First-principles data

Calculations on PtRhNiCr in Pmmm, No. 47 with DFT (r2SCAN) yield an avg. Bader vol. (Cr) of 9.5 Å3, an avg. Bader vol. (Ni) of 10.8 Å3, an avg. Bader vol. (Rh) of 15.2 Å3 and an avg. Bader vol. (Pt) of 17.6 Å3.
Calculations on C16H18O3 in P21, No. 4 with r²SCAN+rVV10 shifted to the HSE06 gap yield an energy at which direct absorption first reaches 1 per micrometre of 3.45 eV, a calculated offset of the absorption onset above the band gap of 0.04 eV, an energy at which direct absorption first reaches 10 per micrometre of 3.51 eV, an α_dir(589 nm) of 0.00 per μm and a theoretical maximum power conversion efficiency of a 0.5 μm thick solar cell from direct absorption of 1.4 %.
Calculations on C12H13NO2 in P21 with r²SCAN+rVV10 yield a n(C 2p) per atom summed over filled states of 2.8, an occupied C 2p band centre relative to the VBM of -4.44 eV, a n(H 1s) per atom summed over filled states of 0.7, an occupied H 1s band centre relative to the VBM of -5.10 eV, a n(O 2p) per atom summed over filled states of 4.6 and an occupied O 2p band centre relative to the VBM of -3.41 eV.
Calculations on InZn2Ag8 in C2/m, No. 12 with DFT (r2SCAN) yield a n(In 5p) per atom summed over filled states of 2.7 and an occupied In 5p band center relative to the Fermi level of -3.31 eV.
Calculations on RaPdCl5 in Immm with r²SCAN+rVV10 yield an electron m* (∥ a) of 0.054 mₑ, an electron effective mass along b of 2.0 mₑ and an electron effective mass along c of 15 mₑ.
Calculations on Ba2CuAs2O8 in P-1, No. 2 with DFT (r2SCAN) yield a 11 component of the elastic stiffness tensor in Voigt notation of 103 GPa, a 12 component of the elastic stiffness tensor in Voigt notation of 35.3 GPa, a 13 component of the elastic stiffness tensor in Voigt notation of 49.3 GPa, a 22 component of the elastic stiffness tensor in Voigt notation of 105 GPa, a 23 component of the elastic stiffness tensor in Voigt notation of 43.2 GPa and a 33 component of the elastic stiffness tensor in Voigt notation of 91.2 GPa.
With DFT (r2SCAN), we obtain for Pt2O3F2 in P-1, No. 2 a N(EF) of 0.30 per eV per atom.
With DFT (r2SCAN), we obtain for Mg2BaGe2 in I4/mmm, No. 139 an interband ε2 at 3 eV of 16 and an interband ε2 at 5 eV of 7.2.
With DFT (r2SCAN), we obtain for Al4GaTi5 in P4/mmm, No. 123 a 11 component of the elastic stiffness tensor in Voigt notation of 220 GPa, a 12 component of the elastic stiffness tensor in Voigt notation of 61.3 GPa, a 13 component of the elastic stiffness tensor in Voigt notation of 88.0 GPa, a 33 component of the elastic stiffness tensor in Voigt notation of 190 GPa, a 44 component of the elastic stiffness tensor in Voigt notation of 123 GPa and a 66 component of the elastic stiffness tensor in Voigt notation of 50.8 GPa.
With DFT (r2SCAN), we obtain for Mo6CaSe4S4 in P1, No. 1 a Ca 3d projected DOS at the Fermi level (states/eV per Ca atom) of 0.053, a Mo 4d projected DOS at the Fermi level (states/eV per Mo atom) of 0.45, a Se 4p projected DOS at the Fermi level (states/eV per Se atom) of 0.16 and a S 3p projected DOS at the Fermi level (states/eV per S atom) of 0.15.
With DFT (r2SCAN), we obtain for dysprosium oxysulfide in P-3m1, No. 164 a principal EFG component Vzz at the O site of -1.58 ×10²¹ V/m², a η of the EFG at O of 0.00, a modulus of the oxygen nuclear quadrupole coupling e²Qq/h of 0.981 MHz, a max. NQR freq. (O) of 0.294 MHz, a principal EFG component Vzz at the S site of 1.63 ×10²¹ V/m² and a η of the EFG at S of 0.00.
With DFT (r2SCAN), we obtain for GaHf4C2P in P-6m2, No. 187 a K0 of 166 GPa.